Calculated properties

Formula & Space group & System & Functional & Formation energy of a 5 nm nanoparticle from MLIP-relaxed slabs (no DFT relaxation) [eV per atom] \\
\hline
tetragonal Fe5Si2B & I4/mcm, #140 & - & r2SCAN, with faces that a learned potential relaxed and DFT didn't & -0.025 \\
tetragonal NiBi2O6 & P4_2/mnm, #136 & - & r2SCAN+rVV10, with faces that a learned potential relaxed and DFT didn't & -0.928 \\
orthorhombic Pm3Si5 & Fdd2, #43 & - & r2SCAN, with faces that a learned potential relaxed and DFT didn't & -0.523 \\
tetragonal Ru2MgGd3 & P4/mmm, #123 & - & r2SCAN, with faces that a learned potential relaxed and DFT didn't & -0.006 \\
monoclinic Sr3Ge2N2 & P2_1/m, #11 & - & r2SCAN, with faces that a learned potential relaxed and DFT didn't & -0.652 \\
orthorhombic CrScGe2 & Pbam, #55 & - & r2SCAN+rVV10, with faces that a learned potential relaxed and DFT didn't & -0.313 \\
tetragonal ZnRh5Mg2B2 & P4/mbm, #127 & face: (0 0 1) & r2SCAN, with faces that a learned potential relaxed and DFT didn't & -0.399 \\
monoclinic CuBF5 & C2/c, #15 & - & r2SCAN, with faces that a learned potential relaxed and DFT didn't & -2.499 \\
NiTi2O5 & Cmcm & - & r2SCAN, with faces that a learned potential relaxed and DFT didn't & -2.665 \\
CaV3O5 & Cmcm & - & r2SCAN, with faces that a learned potential relaxed and DFT didn't & -2.602 \\
ZrSnTe4 & Cmc21 & - & r2SCAN+rVV10, with faces that a learned potential relaxed and DFT didn't & -0.541 \\
rhombohedral Fe3B7O13I & R3c, #161 & - & r2SCAN, with faces that a learned potential relaxed and DFT didn't & -2.116 \\
tetragonal ordered CuGa0.5Al0.5Te2 & I-4, #82 & - & r2SCAN+rVV10, with faces that a learned potential relaxed and DFT didn't & -0.242 \\
monoclinic Ga3Co6Fe & P2_1/m, #11 & - & r2SCAN, with faces that a learned potential relaxed and DFT didn't & 0.053 \\
monoclinic Y3Ba2S6 & C2/m, #12 & - & r2SCAN+rVV10, with faces that a learned potential relaxed and DFT didn't & -2.270 \\
Sc4NiTe & Pnma & - & r2SCAN, with faces that a learned potential relaxed and DFT didn't & -0.420 \\
ZnMnCr4S8 & F-43m & - & r2SCAN, with faces that a learned potential relaxed and DFT didn't & -0.939 \\
triclinic Cr8O21 & P-1, #2 & - & r2SCAN+U, with faces that a learned potential relaxed and DFT didn't & -1.637 \\
hexagonal ScBiO2 & P6_3/mmc, #194 & face: (0 0 1) & r2SCAN, with faces that a learned potential relaxed and DFT didn't & -2.425 \\
Zr2NiP & P21/m & - & r2SCAN, with faces that a learned potential relaxed and DFT didn't & -0.802 \\
monoclinic Ti2Si2O7 & C2/m, #12 & - & r2SCAN, with faces that a learned potential relaxed and DFT didn't & -2.938 \\
monoclinic Bi5S7 & C2/m, #12 & face: (2 0 -1) & r2SCAN, with faces that a learned potential relaxed and DFT didn't & -0.264 \\
TiB & Cmcm & - & r2SCAN, with faces that a learned potential relaxed and DFT didn't & -0.626 \\
AuGa2 & Fm-3m & face: (1 0 0) & r2SCAN, with faces that a learned potential relaxed and DFT didn't & -0.063 \\
monoclinic Mo2Y5O12 & C2/m, #12 & face: (0 0 1) & r2SCAN, with faces that a learned potential relaxed and DFT didn't & -3.205 \\
tetragonal GaTa2 & I4/mcm, #140 & - & r2SCAN, with faces that a learned potential relaxed and DFT didn't & 0.052 \\
Sb2AsSe2 & C2/m & - & r2SCAN+D4, with faces that a learned potential relaxed and DFT didn't & -0.089 \\
triclinic CdAg2GeTe3Se & P1, #1 & - & r2SCAN+rVV10, with faces that a learned potential relaxed and DFT didn't & -0.102 \\
NiIrO4 & Cmmm & - & r2SCAN, with faces that a learned potential relaxed and DFT didn't & -0.845 \\
monoclinic GeSi2O6 & C2/c, #15 & - & r2SCAN, with faces that a learned potential relaxed and DFT didn't & -2.459 \\
cubic SnNiScLi & F-43m, #216 & - & r2SCAN, with faces that a learned potential relaxed and DFT didn't & -0.445 \\
rhombohedral Ba7SnB6O18 & R-3, #148 & - & r2SCAN, with faces that a learned potential relaxed and DFT didn't & -2.807 \\